DFT results

formula  system  method  remark  mean tilt of the tails from the surface normal [degrees]
clean Ir(111) single-crystal surface  ordered monolayer of the alcohol C8H18O (R-OH → RO* + ½ H2, R = octyl), molecular coverage 4.49 nm⁻², 2 per periodic cell  rev-vdW-DF2  this kind of calculation missed its lab check; such tilts were far too large  40
clean rutile SnO$_2$ (110) surface  ordered monolayer of the carboxylic acid C9H18O2 (R-COOH → RCOO* + H*, R = octyl, H* on a surface anion), molecular coverage 4.66 nm⁻², 2 per periodic cell  rev-vdW-DF2  this kind of calculation missed its lab check; sensitive to the slab's thickness; such tilts were far too large; not every molecule is bonded to the surface; protons moved, so the layer isn't quite the equation's product  39
uncoated TiN(100) substrate  ordered monolayer of the carboxylic acid C7HF5O2 (R-COOH → RCOO* + ½ H2, R = pentafluorophenyl), molecular coverage 3.74 nm⁻², 2 per periodic cell  rev-vdW-DF2  this kind of calculation missed its lab check; such tilts were far too large  14